DFT results

HSE06 (partly with r2SCAN force constants) + T-matrix and Boltzmann transport run on cubic diamond (C), magnesium interstitial defect, charge state +2, free-carrier scattering neglected, defect concentration 1 × 10²⁰ cm⁻³ (remark: the same calculation in r2SCAN missed its lab check on dopants that give free carriers; from a small supercell, whose images affect the defect strongly) finished: mean phonon-defect scattering rate from the force-constant change alone (4 THz) = 0.73 ns⁻¹, mean phonon-defect scattering rate from the force-constant change alone (6 THz) = 4.2 ns⁻¹, mean phonon-defect scattering rate from the force-constant change alone (8 THz) = 16 ns⁻¹, mean phonon-defect scattering rate from the force-constant change alone (12 THz) = 96 ns⁻¹, mean phonon-defect scattering rate from the force-constant change alone (16 THz) = 160 ns⁻¹, mean phonon-defect scattering rate from the force-constant change alone (24 THz) = 270 ns⁻¹
PBEsol (partly with r2SCAN force constants) + T-matrix and Boltzmann transport run on AlSb (F-43m), phosphorus on the aluminum site, defect conc. 1E20/cm³, charge 0 (remark: the same calculation in r2SCAN missed its lab check; from a small supercell, whose images affect the defect strongly) finished: mean phonon-defect scattering rate from the force-constant change alone (0.5 THz) = 0.76 ns⁻¹, mean phonon-defect scattering rate from the force-constant change alone (1 THz) = 39 ns⁻¹, mean phonon-defect scattering rate from the force-constant change alone (1.5 THz) = 110 ns⁻¹, mean phonon-defect scattering rate from the force-constant change alone (2 THz) = 49 ns⁻¹, mean phonon-defect scattering rate from the force-constant change alone (3 THz) = 18 ns⁻¹
r2SCAN + T-matrix and Boltzmann transport run on periclase (MgO), carbon interstitial defect, charge state 0, 2 unpaired spins, defect concentration 1e20 cm⁻³ (remark: this method missed its lab check; leaves out scattering by the defect's spin or reorientation) finished: mean phonon-defect scattering rate from the force-constant change alone (2 THz) = 7.0 ns⁻¹, mean phonon-defect scattering rate from the force-constant change alone (3 THz) = 46 ns⁻¹, mean phonon-defect scattering rate from the force-constant change alone (4 THz) = 150 ns⁻¹, mean phonon-defect scattering rate from the force-constant change alone (6 THz) = 180 ns⁻¹, mean phonon-defect scattering rate from the force-constant change alone (8 THz) = 220 ns⁻¹, mean phonon-defect scattering rate from the force-constant change alone (12 THz) = 220 ns⁻¹
PBEsol (partly with r2SCAN force constants) + T-matrix and Boltzmann transport run on GaInZnO4 (R3m), beryllium on the gallium site, ordered model, q = -1, n_def = 1×10²⁰ cm⁻³, without phonon-carrier scattering (remark: the same calculation in r2SCAN missed its lab check on dopants that give free carriers; the defect's scattering is probably a little low; the real, disordered material conducts heat much less well) finished: mean phonon-defect scattering rate from the force-constant change alone (0.5 THz) = 0.021 ns⁻¹, mean phonon-defect scattering rate from the force-constant change alone (1 THz) = 0.28 ns⁻¹, mean phonon-defect scattering rate from the force-constant change alone (1.5 THz) = 1.6 ns⁻¹, mean phonon-defect scattering rate from the force-constant change alone (2 THz) = 8.8 ns⁻¹, mean phonon-defect scattering rate from the force-constant change alone (3 THz) = 42 ns⁻¹, mean phonon-defect scattering rate from the force-constant change alone (4 THz) = 74 ns⁻¹
HSE06 (partly with r2SCAN force constants) + T-matrix and Boltzmann transport run on alpha-Ga2O3 (R-3c), Sb on Ga's site, charge +2, no free-carrier scattering, 1e20 defects/cm³ (remark: the same calculation in r2SCAN missed its lab check on dopants that give free carriers; the defect's scattering is probably a little low) finished: mean phonon-defect scattering rate from the force-constant change alone (1.5 THz) = 0.60 ns⁻¹, mean phonon-defect scattering rate from the force-constant change alone (2 THz) = 2.3 ns⁻¹, mean phonon-defect scattering rate from the force-constant change alone (3 THz) = 17 ns⁻¹, mean phonon-defect scattering rate from the force-constant change alone (4 THz) = 50 ns⁻¹, mean phonon-defect scattering rate from the force-constant change alone (6 THz) = 39 ns⁻¹, mean phonon-defect scattering rate from the force-constant change alone (8 THz) = 94 ns⁻¹
PBEsol (partly with r2SCAN force constants) + T-matrix and Boltzmann transport run on wurtzite BeO (P63mc), carbon on the beryllium site, defect charge -4, off-center C resembling an interstitial next to a vacancy, scattering by free carriers excluded, 1e20 defects per cm³ (remark: the same calculation in r2SCAN missed its lab check on dopants that give free carriers; the defect's scattering is probably a little low) finished: mean phonon-defect scattering rate from the force-constant change alone (3 THz) = 14 ns⁻¹, mean phonon-defect scattering rate from the force-constant change alone (4 THz) = 68 ns⁻¹, mean phonon-defect scattering rate from the force-constant change alone (6 THz) = 280 ns⁻¹, mean phonon-defect scattering rate from the force-constant change alone (8 THz) = 310 ns⁻¹, mean phonon-defect scattering rate from the force-constant change alone (12 THz) = 280 ns⁻¹, mean phonon-defect scattering rate from the force-constant change alone (16 THz) = 340 ns⁻¹
PBEsol (partly with r2SCAN force constants) + T-matrix and Boltzmann transport run on sapphire (Al2O3), beryllium on the aluminum site, 1×10²⁰ cm⁻³ defects in the -1 charge state, Be displaced from the lattice site on relaxation, without phonon–carrier scattering (remark: the same calculation in r2SCAN missed its lab check on dopants that give free carriers; the defect's scattering is probably a little low) finished: mean phonon-defect scattering rate from the force-constant change alone (2 THz) = 0.31 ns⁻¹, mean phonon-defect scattering rate from the force-constant change alone (3 THz) = 3.0 ns⁻¹, mean phonon-defect scattering rate from the force-constant change alone (4 THz) = 99 ns⁻¹, mean phonon-defect scattering rate from the force-constant change alone (6 THz) = 67 ns⁻¹, mean phonon-defect scattering rate from the force-constant change alone (8 THz) = 74 ns⁻¹, mean phonon-defect scattering rate from the force-constant change alone (12 THz) = 86 ns⁻¹
PBEsol (partly with r2SCAN force constants) + T-matrix and Boltzmann transport run on zinc-blende Ge0.5Si0.5, chromium on the germanium site, ordered supercell, q = 0, 2 unpaired spins, defect density 1e20 cm⁻³ (remark: the same calculation in r2SCAN missed its lab check; leaves out scattering by the defect's spin or reorientation; from a small supercell, whose images affect the defect strongly; the real, disordered material conducts heat much less well) finished: mean phonon-defect scattering rate from the force-constant change alone (0.5 THz) = 0.046 ns⁻¹, mean phonon-defect scattering rate from the force-constant change alone (1 THz) = 0.82 ns⁻¹, mean phonon-defect scattering rate from the force-constant change alone (1.5 THz) = 5.5 ns⁻¹, mean phonon-defect scattering rate from the force-constant change alone (2 THz) = 48 ns⁻¹, mean phonon-defect scattering rate from the force-constant change alone (3 THz) = 71 ns⁻¹, mean phonon-defect scattering rate from the force-constant change alone (4 THz) = 63 ns⁻¹
HSE06 (partly with r2SCAN force constants) + T-matrix and Boltzmann transport run on c-In2O3, lithium on the indium site, 1 × 10²⁰ cm⁻³ defects in the -2 charge state on C2 indium sites, excluding phonon scattering by free carriers (remark: the same calculation in r2SCAN missed its lab check on dopants that give free carriers; the defect's scattering is probably a little low; the change in the bonds probably reaches beyond the atoms calculated; rough, as an atom is too loosely held to be harmonic) finished: mean phonon-defect scattering rate from the force-constant change alone (0.5 THz) = 0.23 ns⁻¹, mean phonon-defect scattering rate from the force-constant change alone (1 THz) = 150 ns⁻¹, mean phonon-defect scattering rate from the force-constant change alone (1.5 THz) = 49 ns⁻¹, mean phonon-defect scattering rate from the force-constant change alone (2 THz) = 50 ns⁻¹, mean phonon-defect scattering rate from the force-constant change alone (3 THz) = 42 ns⁻¹, mean phonon-defect scattering rate from the force-constant change alone (4 THz) = 78 ns⁻¹
PBEsol (partly with r2SCAN force constants) + T-matrix and Boltzmann transport run on rutile SnO2 (P42/mnm), Sb on Sn's site, charge +1, no free-carrier scattering, 1e20 defects/cm³ (remark: the same calculation in r2SCAN missed its lab check on dopants that give free carriers; the defect's scattering is probably a little low) finished: mean phonon-defect scattering rate from the force-constant change alone (1.5 THz) = 0.076 ns⁻¹, mean phonon-defect scattering rate from the force-constant change alone (2 THz) = 0.32 ns⁻¹, mean phonon-defect scattering rate from the force-constant change alone (3 THz) = 5.1 ns⁻¹, mean phonon-defect scattering rate from the force-constant change alone (4 THz) = 7.4 ns⁻¹, mean phonon-defect scattering rate from the force-constant change alone (6 THz) = 17 ns⁻¹, mean phonon-defect scattering rate from the force-constant change alone (8 THz) = 31 ns⁻¹
r2SCAN + T-matrix and Boltzmann transport run on 3C-SiC, zinc on the silicon site, charge state 0, 2 unpaired spins, defect concentration 1e20 cm⁻³ (remark: this method missed its lab check; leaves out scattering by the defect's spin or reorientation; rough, as its spin state depends on the k-points) finished: mean phonon-defect scattering rate from the force-constant change alone (2 THz) = 0.84 ns⁻¹, mean phonon-defect scattering rate from the force-constant change alone (3 THz) = 5.6 ns⁻¹, mean phonon-defect scattering rate from the force-constant change alone (4 THz) = 28 ns⁻¹, mean phonon-defect scattering rate from the force-constant change alone (6 THz) = 250 ns⁻¹, mean phonon-defect scattering rate from the force-constant change alone (8 THz) = 150 ns⁻¹, mean phonon-defect scattering rate from the force-constant change alone (12 THz) = 80 ns⁻¹
PBEsol (partly with r2SCAN force constants) + T-matrix and Boltzmann transport run on diamond cubic Si (Fd-3m), O on Si's site, charge -1, 1 unpaired electron, O relaxed off the site, like an interstitial beside a vacancy, no free-carrier scattering, 1e20 defects/cm³ (remark: the same calculation in r2SCAN missed its lab check on dopants that give free carriers; leaves out scattering by the defect's spin or reorientation; from a small supercell, whose images affect the defect strongly; rough, as an atom is too loosely held to be harmonic; sensitive to a small gap between the defect's levels) finished: mean phonon-defect scattering rate from the force-constant change alone (1 THz) = 0.99 ns⁻¹, mean phonon-defect scattering rate from the force-constant change alone (1.5 THz) = 8.9 ns⁻¹, mean phonon-defect scattering rate from the force-constant change alone (2 THz) = 140 ns⁻¹, mean phonon-defect scattering rate from the force-constant change alone (3 THz) = 170 ns⁻¹, mean phonon-defect scattering rate from the force-constant change alone (4 THz) = 130 ns⁻¹, mean phonon-defect scattering rate from the force-constant change alone (6 THz) = 130 ns⁻¹
PBEsol (partly with r2SCAN force constants) + T-matrix and Boltzmann transport run on Ge-I, zinc interstitial defect, defect conc. 1E20/cm³, charge 0 (remark: the same calculation in r2SCAN missed its lab check; from a small supercell, whose images affect the defect strongly; the host's gap nearly or wholly closes in this functional; sensitive to a small gap between the defect's levels) finished: mean phonon-defect scattering rate from the force-constant change alone (0.5 THz) = 0.054 ns⁻¹, mean phonon-defect scattering rate from the force-constant change alone (1 THz) = 0.92 ns⁻¹, mean phonon-defect scattering rate from the force-constant change alone (1.5 THz) = 24 ns⁻¹, mean phonon-defect scattering rate from the force-constant change alone (2 THz) = 42 ns⁻¹, mean phonon-defect scattering rate from the force-constant change alone (3 THz) = 35 ns⁻¹, mean phonon-defect scattering rate from the force-constant change alone (4 THz) = 51 ns⁻¹
PBEsol (partly with r2SCAN force constants) + T-matrix and Boltzmann transport run on monoclinic ZrO2, nitrogen on the oxygen site, threefold-coordinated O site, -1 charge state, free-carrier scattering neglected, defect concentration 1×10²⁰ cm⁻³ (remark: the same calculation in r2SCAN missed its lab check on dopants that give free carriers; the defect's scattering is probably a little low; the host's anharmonic force constants fit less well than usual) finished: mean phonon-defect scattering rate from the force-constant change alone (1.5 THz) = 0.20 ns⁻¹, mean phonon-defect scattering rate from the force-constant change alone (2 THz) = 0.62 ns⁻¹, mean phonon-defect scattering rate from the force-constant change alone (3 THz) = 5.5 ns⁻¹, mean phonon-defect scattering rate from the force-constant change alone (4 THz) = 20 ns⁻¹, mean phonon-defect scattering rate from the force-constant change alone (6 THz) = 16 ns⁻¹, mean phonon-defect scattering rate from the force-constant change alone (8 THz) = 18 ns⁻¹
HSE06 (partly with r2SCAN force constants) + T-matrix and Boltzmann transport run on wurtzite AlN, iron on the aluminum site, charge state 0, 5 unpaired spins, defect concentration 1e20 cm⁻³ (remark: the same calculation in r2SCAN missed its lab check; leaves out scattering by the defect's spin or reorientation) finished: mean phonon-defect scattering rate from the force-constant change alone (2 THz) = 0.064 ns⁻¹, mean phonon-defect scattering rate from the force-constant change alone (3 THz) = 0.30 ns⁻¹, mean phonon-defect scattering rate from the force-constant change alone (4 THz) = 0.88 ns⁻¹, mean phonon-defect scattering rate from the force-constant change alone (6 THz) = 5.4 ns⁻¹, mean phonon-defect scattering rate from the force-constant change alone (8 THz) = 23 ns⁻¹, mean phonon-defect scattering rate from the force-constant change alone (12 THz) = 13 ns⁻¹
PBEsol (partly with r2SCAN force constants) + T-matrix and Boltzmann transport run on wurtzite ZnO, nickel on the zinc site, charge state +1, 3 unpaired electrons, free-carrier scattering neglected, defect concentration 1 × 10²⁰ cm⁻³ (remark: the same calculation in r2SCAN missed its lab check on dopants that give free carriers; the defect's scattering is probably a little low; leaves out scattering by the defect's spin or reorientation; the longest shear waves are probably too slow) finished: mean phonon-defect scattering rate from the force-constant change alone (0.5 THz) = 0.0060 ns⁻¹, mean phonon-defect scattering rate from the force-constant change alone (1 THz) = 0.076 ns⁻¹
r2SCAN + T-matrix and Boltzmann transport run on ZB InAs, copper interstitial defect, charge state +1, free-carrier scattering neglected, defect concentration 1 × 10²⁰ cm⁻³ (remark: this method missed its lab check on dopants that give free carriers; the defect's scattering is probably a little low; the host's gap nearly or wholly closes in this functional) finished: mean phonon-defect scattering rate from the force-constant change alone (0.5 THz) = 0.028 ns⁻¹, mean phonon-defect scattering rate from the force-constant change alone (1 THz) = 1.7 ns⁻¹, mean phonon-defect scattering rate from the force-constant change alone (1.5 THz) = 34 ns⁻¹, mean phonon-defect scattering rate from the force-constant change alone (2 THz) = 34 ns⁻¹
HSE06 (partly with r2SCAN force constants) + T-matrix and Boltzmann transport run on zinc-blende InP (F-43m), Ge on In's site, charge +1, no free-carrier scattering, 1e20 defects/cm³ (remark: the same calculation in r2SCAN missed its lab check on dopants that give free carriers; the defect's scattering is probably a little low) finished: mean phonon-defect scattering rate from the force-constant change alone (0.5 THz) = 0.0080 ns⁻¹, mean phonon-defect scattering rate from the force-constant change alone (1 THz) = 0.17 ns⁻¹, mean phonon-defect scattering rate from the force-constant change alone (1.5 THz) = 2.4 ns⁻¹, mean phonon-defect scattering rate from the force-constant change alone (2 THz) = 18 ns⁻¹, mean phonon-defect scattering rate from the force-constant change alone (3 THz) = 52 ns⁻¹
PBEsol (partly with r2SCAN force constants) + T-matrix and Boltzmann transport run on zinc-blende AlP (F-43m), silicon interstitial defect, charge state +2, free-carrier scattering neglected, defect concentration 1 × 10²⁰ cm⁻³ (remark: the same calculation in r2SCAN missed its lab check on dopants that give free carriers; the defect's scattering is probably a little low) finished: mean phonon-defect scattering rate from the force-constant change alone (1 THz) = 0.39 ns⁻¹, mean phonon-defect scattering rate from the force-constant change alone (1.5 THz) = 4.0 ns⁻¹, mean phonon-defect scattering rate from the force-constant change alone (2 THz) = 87 ns⁻¹, mean phonon-defect scattering rate from the force-constant change alone (3 THz) = 98 ns⁻¹, mean phonon-defect scattering rate from the force-constant change alone (4 THz) = 110 ns⁻¹, mean phonon-defect scattering rate from the force-constant change alone (6 THz) = 98 ns⁻¹
HSE06 (partly with r2SCAN force constants) + T-matrix and Boltzmann transport run on zinc-blende BP (F-43m), tin on the phosphorus site, charge state -1, free-carrier scattering neglected, defect concentration 1 × 10²⁰ cm⁻³ (remark: the same calculation in r2SCAN missed its lab check on dopants that give free carriers) finished: mean phonon-defect scattering rate from the force-constant change alone (1.5 THz) = 0.0073 ns⁻¹, mean phonon-defect scattering rate from the force-constant change alone (2 THz) = 0.022 ns⁻¹, mean phonon-defect scattering rate from the force-constant change alone (3 THz) = 0.12 ns⁻¹, mean phonon-defect scattering rate from the force-constant change alone (4 THz) = 0.44 ns⁻¹, mean phonon-defect scattering rate from the force-constant change alone (6 THz) = 7.2 ns⁻¹, mean phonon-defect scattering rate from the force-constant change alone (8 THz) = 46 ns⁻¹
HSE06 (partly with r2SCAN force constants) + T-matrix and Boltzmann transport run on cubic BAs, copper interstitial defect, charge state +1, free-carrier scattering neglected, defect concentration 1 × 10²⁰ cm⁻³ (remark: the same calculation in r2SCAN missed its lab check on dopants that give free carriers) finished: mean phonon-defect scattering rate from the force-constant change alone (1.5 THz) = 0.087 ns⁻¹, mean phonon-defect scattering rate from the force-constant change alone (2 THz) = 0.30 ns⁻¹, mean phonon-defect scattering rate from the force-constant change alone (3 THz) = 2.1 ns⁻¹, mean phonon-defect scattering rate from the force-constant change alone (4 THz) = 13 ns⁻¹, mean phonon-defect scattering rate from the force-constant change alone (6 THz) = 45 ns⁻¹, mean phonon-defect scattering rate from the force-constant change alone (8 THz) = 67 ns⁻¹
HSE06 (partly with r2SCAN force constants) + T-matrix and Boltzmann transport run on zinc-blende AlAs (F-43m), hydrogen interstitial defect, charge state +1, free-carrier scattering neglected, defect concentration 1 × 10²⁰ cm⁻³ (remark: the same calculation in r2SCAN missed its lab check on dopants that give free carriers; the defect's scattering is probably a little low; rough, as an atom is too loosely held to be harmonic) finished: mean phonon-defect scattering rate from the force-constant change alone (0.5 THz) = 0.099 ns⁻¹, mean phonon-defect scattering rate from the force-constant change alone (1 THz) = 2.6 ns⁻¹, mean phonon-defect scattering rate from the force-constant change alone (1.5 THz) = 44 ns⁻¹, mean phonon-defect scattering rate from the force-constant change alone (2 THz) = 140 ns⁻¹, mean phonon-defect scattering rate from the force-constant change alone (3 THz) = 56 ns⁻¹, mean phonon-defect scattering rate from the force-constant change alone (4 THz) = 32 ns⁻¹
HSE06 (partly with r2SCAN force constants) + T-matrix and Boltzmann transport run on cubic GaSb, tin on the gallium site, charge state +1, free-carrier scattering neglected, defect concentration 1 × 10²⁰ cm⁻³ (remark: the same calculation in r2SCAN missed its lab check on dopants that give free carriers; the defect's scattering is probably a little low) finished: mean phonon-defect scattering rate from the force-constant change alone (0.5 THz) = 0.0040 ns⁻¹, mean phonon-defect scattering rate from the force-constant change alone (1 THz) = 0.092 ns⁻¹, mean phonon-defect scattering rate from the force-constant change alone (1.5 THz) = 2.1 ns⁻¹, mean phonon-defect scattering rate from the force-constant change alone (2 THz) = 12 ns⁻¹, mean phonon-defect scattering rate from the force-constant change alone (3 THz) = 0.62 ns⁻¹
r2SCAN + T-matrix and Boltzmann transport run on cubic GaAs, molybdenum on the gallium site, charge state +1, 2 unpaired electrons, free-carrier scattering neglected, defect concentration 1 × 10²⁰ cm⁻³ (remark: this method missed its lab check on dopants that give free carriers; the defect's scattering is probably a little low; leaves out scattering by the defect's spin or reorientation) finished: mean phonon-defect scattering rate from the force-constant change alone (0.5 THz) = 0.018 ns⁻¹, mean phonon-defect scattering rate from the force-constant change alone (1 THz) = 0.35 ns⁻¹, mean phonon-defect scattering rate from the force-constant change alone (1.5 THz) = 2.6 ns⁻¹, mean phonon-defect scattering rate from the force-constant change alone (2 THz) = 14 ns⁻¹, mean phonon-defect scattering rate from the force-constant change alone (3 THz) = 25 ns⁻¹, mean phonon-defect scattering rate from the force-constant change alone (4 THz) = 4.0 ns⁻¹